DFT results

With r²SCAN+rVV10, we obtain for the (010) surface of scandium(III) telluride (Sc2Te3) (space group Fddd) (outermost layer Sc2Te3, subsurface Sc2Te3) an outward displacement of the outermost Sc atoms relative to the slab centre of -0.18 Å. Calculations on the (110) surface of DyCu4Ag (space group F-43m) (ending in half a plane of Cu over DyCu2Ag) with DFT-r2SCAN yield an outward displacement of the outermost Cu atoms relative to the slab centre of -0.18 Å. With r²SCAN+rVV10, we obtain for neutral Vac_Bi in La2Bi (space group I4/mmm) (Bi-rich limit) a formation energy of 4.32 eV. With r²SCAN with HSE06 band edges, we obtain for ordered Mg0.25Cd0.75O (space group Pmmm) a p-type doping limit above the VBM of 0.46 eV and an n-type doping limit (E_CBM − EF) of -1.01 eV. Calculations on Tl_Pb in 4BS (4BS) (4e Wyckoff site, (x, y, z) = (0.38, 0.06, 0.62)) with r²SCAN with HSE06 band edges yield a zero-phonon line for electron capture in charge state 0 of 2.40 eV, a relaxation energy for electron capture in charge state 0 of 0.97 eV, a mean phonon energy of the q → q − 1 electron-capture transition with q = 0 of 42 meV, a lower limit of the Huang-Rhys parameter for electron capture at q = 0 of 22.8, a classical ΔEb for nonradiative electron capture at charge 0 of 0.53 eV and an emission maximum assuming radiative electron capture by a center of charge 0 of 1.43 eV. With DFT-r2SCAN, we obtain for a (103)-oriented Ti2Cu3 surface (space group I4/mmm) (outermost layer Cu, subsurface Ti, Cu and Cu and, on the other side, outermost layer Ti, subsurface Cu and Cu) a mean surface energy γ of 2.13 J/m^2 and a mean tensile surface stress averaged over in-plane directions of 1.4 N/m. With DFT-HSE06, we obtain for Sn_As in SbAsSe3 (space group Pnma) (remark: further charges may be stable) an E(+1/-1) - E_VBM of 0.77 eV and an E_CBM - E(+1/-1) of 0.16 eV. With r²SCAN with HSE06 band edges, we obtain for N_O in SrBiO2Br (space group Cmcm) (under the most favorable growth conditions for the defect) a formation energy in the +3 charge state with the Fermi level at the valence band maximum of 1.12 eV, a formation energy in the +2 charge state with the Fermi level at the valence band maximum of 1.36 eV, a formation energy in the 0 charge state with the Fermi level at the valence band maximum of 3.56 eV and a formation energy in the -1 charge state with the Fermi level at the valence band maximum of 5.10 eV. Calculations on Ag migration by the interstitial mechanism in TiO2 (space group P42/mnm) (rutile, charge +2, unpaired electrons: 1) with DFT-HSE06 (remark: The test that the top is a first-order saddle didn't settle) yield an Em along [0 0 1] of 0.53 eV. With DFT-HSE06, we obtain for the (100) surface of AgAlO2 (space group Pna21) (ending in O over AgAl, from the bulk band edges) a valence band maximum below the vacuum level of 6.88 eV. With r²SCAN+rVV10 on a learned potential's paths, we obtain for Cl migration by the interstitial mechanism in Rb6Cl5 (space group C2/m) (charge: -1, path: the easiest) a diffusion barrier of 2.00 eV. With r²SCAN+rVV10, we obtain for a (100)-oriented ordered AgTe0.5Se1.5 surface (space group Cc) (outermost layer Ag2Te0.5Se2.5 (out of Ag2TeSe3), subsurface Ag2TeSe3) a work function Φ of 5.19 eV.